Simulation summary

- Ca2Ag4SnGe3 [Amm2]: MS-PBEl (remark: doubtful: it includes the strain energy of another functional's geometry) ΔH_mix relative to CaAg2Ge2 (I4/mmm) and CaAg2Sn2 (I4/mmm) 5.904 meV atom⁻¹